## Au in No. 225, Au-site V at the energy barrier top for 1/6[112̄] shear on (111)
r2SCAN meta-GGA results
magnetic moment of V at the site nearest the fault plane: 2.54 μ_B
μ(V) far from the fault: 2.53 μ_B

## Ag in No. 225, Ag-site V at the energy barrier top for 1/6[112̄] shear on (111)
r2SCAN meta-GGA results
magnetic moment of V at the site nearest the fault plane: 2.92 μ_B
μ(V) far from the fault: 2.90 μ_B

## Pt in No. 225, substitutional V on the Pt site at the (111) intrinsic stacking fault
r2SCAN meta-GGA results
μ(V) far from the fault: 0.84 μ_B

## RuAl in Pm-3m, V on Ru's site at the antiphase boundary on (110), with a shift of 1/2[1-11], after sliding sideways from the ideal structure
r2SCAN meta-GGA results
magnetic moment of V at the site nearest the fault plane: 1.15 μ_B